SnSc3CN (P-3m1), neutral Sc antisite on the Sn site, 36-atom cell, from the pure elements
functional: HSE06
remark: doubtful: it includes the strain energy of another functional's geometry
formation energy: 1.3 eV

ordered AuRhGeSe2.5S1.5 (Cm)
functional: r²SCAN
formation energy per atom: -0.4 eV atom⁻¹

Zn2Ni6Ge (P-62m)
functional: PBEsol
density of states within about 0.4 eV of the Fermi energy: 0.895 states/eV per atom

MnMg3O4(100) surface (I4/mmm), 8.5 Å film
functional: BEEF-vdW
remark: not the ground state
largest on-site spin moment: 4.452 μB

Cu2MgP2O8 (P1)
functional: PBEsol
theoretical largest energy gap near the Fermi level: 2.811 eV
theoretical highest occupied to lowest unoccupied eigenvalue gap: 0.313 eV

ordered Ba0.5Ca0.5TaO3 (P4/mmm)
functional: r²SCAN
density of states within about 0.4 eV of the Fermi energy: 0.255 states/eV per atom

ZrSSe (P2/m), ultrathin sheet, 1 layer
functional: r2SCAN+D3(BJ)
theoretical band gap: 0.9 eV
measured: ZrSSe (P-3m1): band gap = 1.46 eV (single crystal, n-type, approximate)

Al5NiY (P4/mmm), Hf at the Y position, 1 in 4
functional: optB86b-vdW
remark: doubtful: it includes the strain energy of another functional's geometry
substitution energy E_sub: 0.4 eV